With PET-OMat-S (machine-learned potential), we obtain for orthorhombic Hg2Pb5S6Se (space group Imm2) a softest optical mode frequency at q = 0 (negative if unstable) of -29.42 1/cm.
With PBEsol, we obtain for tetragonal PdZr2Sb3 (space group P-4m2) (biaxially strained by -1.5% in the (001) plane) an average volume per atom of 21.5 A^3/atom.
Calculations on orthorhombic Ir2WV (space group Cmmm) with PBEsol yield an electron-phonon resistivity at 300 K of 13.4 μΩ·cm.
With r²SCAN, we obtain for AuPd (space group P-6m2) (on the lattice of PtPd) an electronic density of states near the Fermi level (within about 0.2 eV) of 0.519 states/eV per atom and a mean carrier speed at the Fermi energy of 6.312 10⁵ m/s.